Calculations on an extra N atom at an interstitial site in a stack of monoclinic HfO2(001) between TaC(001) electrodes (2.0 Å from the outermost atomic plane of the electrode at interface 1, 7.5×10¹³ cm⁻²) with LAK (remark: one site in one model; the defect moves or rebonds away from this site; not checked against measurements) yield a formation energy at the Fermi energy of the electrode, using the N2 molecule as the chemical potential reference of -2.25 eV.